Pt$_{3}$Cd (No. 123) was studied in BEEF-vdW, where its elastic stiffness coefficient c$_{13}$ equals 144.2 GPa, its elastic stiffness coefficient c$_{33}$ equals 227.6 GPa, its elastic stiffness coefficient c$_{44}$ equals 62.61 GPa, its Poisson's ratio (Hill) equals 0.360, its polycrystalline longitudinal sound velocity equals 3.710 km/s and its polycrystalline transverse sound velocity equals 1.735 km/s.
Within DFT-PBEsol, Mo2RuNi (P4/mmm) is found to have an elastic stiffness coefficient c$_{13}$ of 215.3 GPa, an elastic stiffness coefficient c$_{33}$ of 435.3 GPa, an elastic stiffness coefficient c$_{44}$ of 172.9 GPa, an intraband plasma frequency ω$_{p}$ (isotropic average) of 6.444 eV, a Drude plasma frequency for light polarized in the basal plane of 6.395 eV and a Drude plasma energy ħω_p along the c axis of 6.542 eV.
Within rVV10, ZrV$_{2}$S$_{4}$Se$_{2}$ (No. 164) is found to have an elastic stiffness coefficient c$_{13}$ of 17.02 GPa, an elastic stiffness coefficient c$_{33}$ of 42.98 GPa, an elastic stiffness coefficient c$_{44}$ of 13.02 GPa, a maximum site-projected spin moment of 1.115 Bohr magnetons and a Poisson's ratio (Hill) of 0.259.
Al$_{4}$PAs$_{2}$Sb (No. 111) was studied in GAM, where its elastic stiffness coefficient c$_{13}$ equals 41.33 GPa, its elastic stiffness coefficient c$_{33}$ equals 99.57 GPa, its elastic stiffness coefficient c$_{44}$ equals 50.81 GPa, its Poisson's ratio (Hill) equals 0.227, its hardness (Vickers, empirical estimate) equals 6.130 GPa and its polycrystalline longitudinal sound velocity equals 5.757 km/s.
HgGeS (No. 156) was studied in DFT-PBEsol, where its elastic stiffness coefficient c$_{13}$ equals 22.91 GPa, its elastic stiffness coefficient c$_{33}$ equals 21.69 GPa, its elastic stiffness coefficient c$_{44}$ equals 9.00 GPa, its Poisson's ratio (Hill) equals 0.374, its polycrystalline longitudinal sound velocity equals 2.037 km/s and its polycrystalline transverse sound velocity equals 0.914 km/s.
Within hybrid DFT (HSE06), TiNiPd$_{2}$ (No. 123) is found to have an elastic stiffness coefficient c$_{13}$ of 151.8 GPa, an elastic stiffness coefficient c$_{33}$ of 295.6 GPa, an elastic stiffness coefficient c$_{44}$ of 114.8 GPa, a Poisson's ratio (Hill) of 0.291, a polycrystalline longitudinal sound velocity of 5.837 km/s and a polycrystalline transverse sound velocity of 3.171 km/s.
Within hybrid DFT (HSE06), ScAgPdIn (No. 216) is found to have an elastic stiffness coefficient c$_{13}$ of 97.76 GPa, an elastic stiffness coefficient c$_{33}$ of 129.5 GPa, an elastic stiffness coefficient c$_{44}$ of 62.61 GPa and a Poisson's ratio (Hill) of 0.349.
CaPtN (No. 123) was studied in optB88-vdW, where its elastic stiffness coefficient c$_{13}$ equals 54.57 GPa, its elastic stiffness coefficient c$_{33}$ equals 584.6 GPa, its elastic stiffness coefficient c$_{44}$ equals 30.59 GPa, its intraband plasma frequency ω$_{p}$ (isotropic average) equals 5.380 eV, its Drude plasma frequency for light polarized in the basal plane equals 1.518 eV and its Drude plasma energy ħω_p along the c axis equals 9.068 eV.
Within DFT (LDA), Sc$_{2}$SbS (No. 187) is found to have an elastic stiffness coefficient c$_{13}$ of 73.59 GPa, an elastic stiffness coefficient c$_{33}$ of 179.9 GPa, an elastic stiffness coefficient c$_{44}$ of 76.85 GPa, a Poisson's ratio (Hill) of 0.255, a polycrystalline longitudinal sound velocity of 5.668 km/s and a polycrystalline transverse sound velocity of 3.250 km/s.
Within hybrid DFT (HSE06), Pd$_{2}$ZnAl (No. 123) is found to have an elastic stiffness coefficient c$_{13}$ of 142.8 GPa, an elastic stiffness coefficient c$_{33}$ of 158.4 GPa, an elastic stiffness coefficient c$_{44}$ of 82.45 GPa and a Poisson's ratio (Hill) of 0.384.
Within DFT-PBEsol, Cs$_{2}$TaSCl$_{5}$ (No. 107) is found to have an elastic stiffness coefficient c$_{13}$ of 7.57 GPa, an elastic stiffness coefficient c$_{33}$ of 16.11 GPa, an elastic stiffness coefficient c$_{44}$ of 6.29 GPa, a Poisson's ratio (Hill) of 0.280, a polycrystalline longitudinal sound velocity of 2.186 km/s and a polycrystalline transverse sound velocity of 1.208 km/s.
RbLi2Sb (R-3m) was studied in WC, where its elastic stiffness coefficient c$_{13}$ equals 1.35 GPa, its elastic stiffness coefficient c$_{33}$ equals 26.60 GPa, its elastic stiffness coefficient c$_{44}$ equals 5.86 GPa and its Poisson's ratio (Hill) equals 0.195.
Ca$_{2}$MgO$_{3}$ (No. 164) was studied in SG4, where its elastic stiffness coefficient c$_{13}$ equals 66.28 GPa, its elastic stiffness coefficient c$_{33}$ equals 249.6 GPa, its elastic stiffness coefficient c$_{44}$ equals 84.95 GPa, its Poisson's ratio (Hill) equals 0.235, its polycrystalline longitudinal sound velocity equals 8.151 km/s and its polycrystalline transverse sound velocity equals 4.797 km/s.
Mg3Cd2ZnSe6 (P-4m2) was studied in DFT-PBEsol, where its elastic stiffness coefficient c$_{13}$ equals 44.78 GPa, its elastic stiffness coefficient c$_{33}$ equals 64.09 GPa, its elastic stiffness coefficient c$_{44}$ equals 22.85 GPa, its Poisson's ratio (Hill) equals 0.355, its polycrystalline longitudinal sound velocity equals 4.063 km/s and its polycrystalline transverse sound velocity equals 1.924 km/s.
Within DFT-PBEsol, MgRhCu$_{2}$ (No. 139) is found to have an elastic stiffness coefficient c$_{13}$ of 139.4 GPa, an elastic stiffness coefficient c$_{33}$ of 153.9 GPa, an elastic stiffness coefficient c$_{44}$ of 94.91 GPa, an intraband plasma frequency ω$_{p}$ (isotropic average) of 4.935 eV, a Drude plasma frequency for light polarized in the basal plane of 4.774 eV and a Drude plasma energy ħω_p along the c axis of 5.241 eV.
Ta$_{2}$Mn (No. 140) was studied in DFT-PBEsol, where its elastic stiffness coefficient c$_{13}$ equals 196.5 GPa, its elastic stiffness coefficient c$_{33}$ equals 244.4 GPa, its elastic stiffness coefficient c$_{44}$ equals 41.36 GPa, its highest Gamma-point phonon wavenumber of the calculated cell equals 247.0 cm⁻¹, its maximum site-projected spin moment equals 0.219 Bohr magnetons and its Poisson's ratio (Hill) equals 0.406.
Ba$_{2}$CaAu (No. 123) was studied in DFT-PBEsol, where its elastic stiffness coefficient c$_{13}$ equals 13.68 GPa, its elastic stiffness coefficient c$_{33}$ equals 25.11 GPa, its elastic stiffness coefficient c$_{44}$ equals 10.85 GPa, its intraband plasma frequency ω$_{p}$ (isotropic average) equals 2.971 eV, its Drude plasma frequency for light polarized in the basal plane equals 3.084 eV and its Drude plasma energy ħω_p along the c axis equals 2.731 eV.
Within DFT-PBEsol, SnSi$_{4}$C$_{5}$ (No. 82) is found to have an elastic stiffness coefficient c$_{13}$ of 129.8 GPa, an elastic stiffness coefficient c$_{33}$ of 350.5 GPa, an elastic stiffness coefficient c$_{44}$ of 207.1 GPa, a Poisson's ratio (Hill) of 0.188, a hardness (Vickers, empirical estimate) of 24.10 GPa and a polycrystalline longitudinal sound velocity of 9.835 km/s.
BaYSe$_{2}$F (No. 123) was studied in DFT-PBEsol, where its elastic stiffness coefficient c$_{13}$ equals 17.20 GPa, its elastic stiffness coefficient c$_{33}$ equals 158.6 GPa, its elastic stiffness coefficient c$_{44}$ equals 19.45 GPa, its Poisson's ratio (Hill) equals 0.269, its polycrystalline longitudinal sound velocity equals 4.536 km/s and its polycrystalline transverse sound velocity equals 2.552 km/s.
Cs2KI3 (P-3m1) was studied in DFT-PBEsol, where its elastic stiffness coefficient c$_{13}$ equals 9.05 GPa, its elastic stiffness coefficient c$_{33}$ equals 14.55 GPa, its elastic stiffness coefficient c$_{44}$ equals 8.71 GPa, its Poisson's ratio (Hill) equals 0.301, its polycrystalline longitudinal sound velocity equals 2.149 km/s and its polycrystalline transverse sound velocity equals 1.146 km/s.
Within DFT-PBEsol, BeTlAlSe4 (I-4) is found to have an elastic stiffness coefficient c$_{13}$ of 34.21 GPa, an elastic stiffness coefficient c$_{33}$ of 61.44 GPa, an elastic stiffness coefficient c$_{44}$ of 33.05 GPa, a Poisson's ratio (Hill) of 0.267, a polycrystalline longitudinal sound velocity of 3.625 km/s and a polycrystalline transverse sound velocity of 2.043 km/s.
Within DFT-PBEsol, NbPdAl (No. 107) is found to have an elastic stiffness coefficient c$_{13}$ of 141.7 GPa, an elastic stiffness coefficient c$_{33}$ of 260.8 GPa, an elastic stiffness coefficient c$_{44}$ of 120.0 GPa, an intraband plasma frequency ω$_{p}$ (isotropic average) of 4.166 eV, a Drude plasma frequency for light polarized in the basal plane of 4.422 eV and a Drude plasma energy ħω_p along the c axis of 3.600 eV.
Within PBEsol+D3, BaSe2S (P-421m) is found to have an elastic stiffness coefficient c$_{13}$ of 25.01 GPa, an elastic stiffness coefficient c$_{33}$ of 61.54 GPa, an elastic stiffness coefficient c$_{44}$ of 29.62 GPa, a Poisson's ratio (Hill) of 0.253, a polycrystalline longitudinal sound velocity of 3.615 km/s and a polycrystalline transverse sound velocity of 2.078 km/s.
Within DFT-PBEsol, Ba$_{2}$MgS$_{3}$ (No. 164) is found to have an elastic stiffness coefficient c$_{13}$ of 39.43 GPa, an elastic stiffness coefficient c$_{33}$ of 89.10 GPa, an elastic stiffness coefficient c$_{44}$ of 34.49 GPa, a Poisson's ratio (Hill) of 0.314, a polycrystalline longitudinal sound velocity of 4.486 km/s and a polycrystalline transverse sound velocity of 2.337 km/s.